La3Au3As2PH3 in R3
functional: GGA-PBEsol
formation enthalpy: -0.85 eV per atom

Ba3Ge4 in Immm
functional: HSE
remark: doubtful: it includes the strain energy of another functional's geometry
formation enthalpy: -0.58 eV per atom

BiTe2Br4 in P-1, 2D slab, 1L
functional: SCAN+rVV10
remark: doubtful: it includes the strain energy of another functional's geometry
formation enthalpy: -0.52 eV per atom

Sc6As4SeS in C2
functional: TM
remark: doubtful: it includes the strain energy of another functional's geometry
formation enthalpy: -1.61 eV per atom

FeW3B4 in Pc
functional: MACE-MPA-0 (machine-learned potential)
formation enthalpy: -0.31 eV per atom

BaBiLiSSe2 in Cmcm
functional: PET-OMAD-S+D3(BJ) (machine-learned potential)
formation enthalpy: -1.29 eV per atom

PdWP2 in P63/mmc
functional: GGA-PBEsol
formation enthalpy: -0.46 eV per atom

HfV2Ta6C6 in Immm
functional: GGA-PBEsol
formation enthalpy: -0.60 eV per atom

BaCa2Sn in Cmcm
functional: PET-OMat-S (machine-learned potential)
formation enthalpy: -0.46 eV per atom

Au4In3Sb3 in P3m1
functional: HSE
remark: doubtful: it includes the strain energy of another functional's geometry
formation enthalpy: -0.10 eV per atom

HfZr2Ti4N7 in R3m
functional: r²SCAN
formation enthalpy: -1.90 eV per atom

Zr3ScIr6In4 in Pm
functional: MACE-MPA-0 (machine-learned potential)
formation enthalpy: -0.61 eV per atom